DFT results

TiCu4ZnAl2 intermetallic (P4/mmm), Ga replacing Zn (Ga_Zn), 1/4 substitution by HSE -> ΔE_sub 0.13 eV
hexagonal HgO, Tl replacing Hg (Tl_Hg), 1/12 substitution by rev-vdW-DF2 (remark: doubtful: it includes the strain energy of another functional's geometry) -> ΔE_sub -0.50 eV